crystal	symmetry	case	method	remark	result
Sr3Ti2SnO9	P-3m1	neutral Ti-on-Sr antisite (site 1 of 2), 30-atom cell	PBEsol	-	cell spin magnetic moment 1.92 μ_B; maximum site-projected spin moment 1.179 μ_B
NpO2	Fm-3m	Y substituting for Np, 1 in 8	PBEsol	-	cell spin magnetic moment 20 μ_B; maximum site-projected spin moment 2.543 μ_B
Sr2Cu2SSeF2	P4mm	neutral S-on-Cu antisite, 32-atom cell	r²SCAN+D3(BJ)	-	cell spin magnetic moment 1 μ_B; maximum site-projected spin moment 0.145 μ_B
NbZn7Se8	P-4m2	far pair	r2SCAN	doubtful	cell spin magnetic moment 5.926 μ_B; maximum site-projected spin moment 1.842 μ_B; binding energy Eb of the defect pair (negative for attraction) -0.236 eV